Computed values

| formula | system | method | remark | result |
|---|---|---|---|---|
| a-SiO2 (4.1 OH/nm²) | reaction O-[C5H13O2Si]* + Hf(MeCp)2Me(OMe) → O-Hf(MeCp)2(OMe)* + [C5H13O2Si]Me (Hf(MeCp)2Me(OMe) = methoxo(methyl)bis(methylcyclopentadienyl)hafnium) at a full inhibitor layer of trimethoxy(propyl)silane (bound by Si(nPr)(OMe)3 + H* → SiC5H13O2* + CH4O; 2.8 per nm²), less one molecule per cell,, lateral cell area 1.45 nm², under 10 Pa of gas | transition-state theory on ωB97M-V//r2SCAN+rVV10 | not checked against measurements; a spectator ligand has slipped on or left its metal; an unconfirmed saddle; one patch of a glass that a learned potential made; the slab has a lower form; with estimated vibrations | log10 of the rate constant of the reaction from the adsorbed state in s⁻¹ (250 °C) -11.4 |
| bare TiN(100) | reaction Ru(EtCp)(dmpd) → Ru(dmpd)* + EtCp* (Ru(EtCp)(dmpd) = (2,4-dimethylpentadienyl)(ethylcyclopentadienyl)ruthenium) at a full inhibitor layer of butylphosphonic acid (bound by BuPO3H2 → PC4H10O3* + ½ H2; 5.6 per nm²), less one molecule per cell,, 1.78 nm² cell, gas at 10 Pa | transition-state theory on rev-vdW-DF2//r2SCAN+rVV10 | not checked against measurements; a surface atom is drawn up, over an unknown barrier; from a constrained structure, not a true saddle; its electronic state is in doubt; the top may be a constrained point on the way into the layer; with estimated vibrations | log10 of the rate constant of the reaction from the adsorbed state in s⁻¹ (250 °C) -68.9 |
| bare W(110) slab | reaction Hf(MeCp)2Me(OMe) → Hf(MeCp)2(OMe)* + Me* (Hf(MeCp)2Me(OMe) = methoxo(methyl)bis(methylcyclopentadienyl)hafnium) at a full inhibitor layer of ethanol (bound by EtOH → C2H5O* + ½ H2; 6.7 per nm²), lateral cell area 1.48 nm², under 10 Pa of gas | transition-state theory on optB88-vdW//r2SCAN+rVV10 | not checked against measurements; an unconfirmed saddle; the inhibitors move aside, over an unknown barrier; with estimated vibrations | log10 of the rate constant of the reaction from the adsorbed state in s⁻¹ (250 °C) -16.1 |
| bare Mo(110) slab | reaction Ru(tmm)(CO)3 → Ru(tmm)(CO)2* + CO* (Ru(tmm)(CO)3 = tricarbonyl(trimethylenemethane)ruthenium) at a full inhibitor layer of butylphosphonic acid (bound by BuPO3H2 → PC4H10O3* + ½ H2; 5.9 per nm²), lateral cell area 1.54 nm², under 10 Pa of gas | transition-state theory on rev-vdW-DF2//r2SCAN+rVV10 | not checked against measurements; a surface atom is drawn up, over an unknown barrier; from a constrained structure, not a true saddle; its electronic state is in doubt; the inhibitors move aside, over an unknown barrier; with estimated vibrations | log10 of the rate constant of the reaction from the adsorbed state in s⁻¹ (250 °C) -88.4 |
| a-HfO2 (6.7 OH/nm²) | reaction MoO2Cl2 → MoO2Cl* + Cl* at a full inhibitor layer of trimethoxy(propyl)silane (bound by Si(nPr)(OMe)3 + H* → SiC5H13O2* + CH4O; 2.5 per nm²), less one molecule per cell,, lateral cell area 1.19 nm², under 10 Pa of gas | transition-state theory on optB88-vdW//r2SCAN+rVV10 | not checked against measurements; from a constrained structure, not a true saddle; one patch of a glass that a learned potential made; with estimated vibrations | log10 of the rate constant of the reaction from the adsorbed state in s⁻¹ (400 °C) 8.3 |
| a-Al2O3 (7.2 OH/nm²) | reaction Ta(NMe2)5 → Ta(NMe2)4* + NMe2* (Ta(NMe2)5 = pentakis(dimethylamido)tantalum), lateral cell area 1.11 nm², under 10 Pa of gas | transition-state theory on optB88-vdW//r2SCAN+rVV10 | r2SCAN+rVV10 missed its lab check on sticking probabilities; a higher saddle may lie on the way; a lower path may exist; crowded by its periodic images; includes a rearrangement of the surface; one patch of a glass that a learned potential made; other bonds change too; the slab has a lower form; with estimated vibrations | log10 of the rate constant of the reaction from the adsorbed state in s⁻¹ (250 °C) -11.8 |
| β-phase Si3N4(0001) covered by 6.0 OH and 6.0 NH per nm² | reaction O-H* + HfCp2Cl2 → O-Hf(C5H5)Cl2* + CpH (HfCp2Cl2 = dichlorobis(cyclopentadienyl)hafnium), lateral cell area 1.50 nm², under 10 Pa of gas | transition-state theory on optB88-vdW//r2SCAN+rVV10 | r2SCAN+rVV10 missed its lab check on sticking probabilities; the slab has a lower form; with estimated vibrations | log10 of the rate constant of the reaction from the adsorbed state in s⁻¹ (250 °C) -1.7 |
| OH-covered Cu2O(100) (5.6 bridging OH per nm²), a model for native Cu oxide | reaction O-H* + Ru(PhEt)(Et-chd) → O-Ru(Et-chd)(PhEt·H)* (Ru(PhEt)(Et-chd) = (1-ethyl-1,4-cyclohexadiene)(ethylbenzene)ruthenium), lateral cell area 1.43 nm², under 10 Pa of gas | transition-state theory on HSE06-D3(BJ)//r2SCAN+rVV10 | r2SCAN+rVV10 missed its lab check on sticking probabilities; a lower path may exist; crowded by its periodic images; with estimated vibrations | log10 of the rate constant of the reaction from the adsorbed state in s⁻¹ (250 °C) -5.9 |
| bare Ru(0001) slab | reaction Ru(chd)(CO)3 → C9H7O3Ru* + H* (by C-H scission; Ru(chd)(CO)3 = tricarbonyl(1,3-cyclohexadiene)ruthenium) at a full inhibitor layer of acetic acid (bound by AcOH → C2H3O2* + ½ H2; 7.6 per nm²), lateral cell area 1.57 nm², under 10 Pa of gas | transition-state theory on optB88-vdW//r2SCAN+rVV10 | not checked against measurements; a surface atom is drawn up, over an unknown barrier; from a constrained structure, not a true saddle; the inhibitors move aside, over an unknown barrier; with estimated vibrations | log10 of the rate constant of the reaction from the adsorbed state in s⁻¹ (250 °C) -43.4 |
| a-TiO2 (4.1 OH/nm²) | reaction O-H* + MoCl5 → O-MoCl4* + HCl at a full inhibitor layer of butanethiol (bound by BuSH + OH* → C4H9S* + H2O; 2.7 per nm²), less one molecule per cell,, lateral cell area 1.46 nm², under 10 Pa of gas | transition-state theory on optB88-vdW//r2SCAN+rVV10 | not checked against measurements; from a constrained structure, not a true saddle; one patch of a glass that a learned potential made; the true top may be higher; with estimated vibrations | log10 of the rate constant of the reaction from the adsorbed state in s⁻¹ (400 °C) 2.6 |
| bare Cu(111) slab | reaction [C4H9S]* + RuCp2 → C5H5* + [C4H9S]Ru(C5H5) (RuCp2 = bis(cyclopentadienyl)ruthenium) at a full inhibitor layer of butanethiol (bound by BuSH → C4H9S* + ½ H2; 6.1 per nm²), less one molecule per cell,, lateral cell area 1.48 nm², under 10 Pa of gas | transition-state theory on rev-vdW-DF2//r2SCAN+rVV10 | not checked against measurements; from a constrained structure, not a true saddle; the products lie above the transition state; the top may be a constrained point on the way into the layer; with estimated vibrations | log10 of the rate constant of the reaction from the adsorbed state in s⁻¹ (250 °C) -9.9 |